DFT results

Formula & Symmetry & System & Functional & Calculated occupied-unoccupied gap [eV] \\
\hline
Sr$_4$As$_2$Te & I4$_1$/amd, tetragonal & neutral As monovacancy, 28-atom cell & HSE06 hybrid DFT & 0.000 \\
Al$_3$Ga$_5$TeSe$_7$ & P3m1, trigonal & Sb dopant on a Se site (site 4 of 7), 14.3% Sb & r2SCAN+D3(BJ) & 0.000 \\
Bi$_2$In$_2$Se$_5$ & P-3m1, trigonal & Ga dopant on an In site, 1 in 14 & rVV10 & 0.000 \\
Sn$_2$Ge$_{11}$Si$_3$ & Pm, monoclinic & neutral Si monovacancy (next to 1 Ge, 1 Si and 2 Sn), 32-atom cell & HSE06 hybrid DFT & 0.000 \\